* Mo deposition on the (110) face of Mo via thermal ALD half-cycles of Mo(acac)3 and N2O, doses: 10 Pa for 2 s then 100 Pa for 10 s, with 5 s purges, acac: acetylacetonate: a mean-field microkinetic model on RPBE//rev-vdW-DF2 (worse than guessing on published processes) (remark: this model missed its lab check; the precursor already loosens a ligand as it lands; the model has no sink for the precursor's carbon, so any that stays limits growth; saturation is unsure, as dense layers rebuild the surface; no growth of Mo, with solid Mo4O11 favoured; that may be false, as this functional puts deposition too far uphill) net Mo gain per ALD cycle at a substrate temperature of 100 °C 0.00 atoms/nm², net Mo gain per ALD cycle at a substrate temperature of 200 °C 0.00 atoms/nm², net Mo gain per ALD cycle at a substrate temperature of 300 °C 0.00 atoms/nm²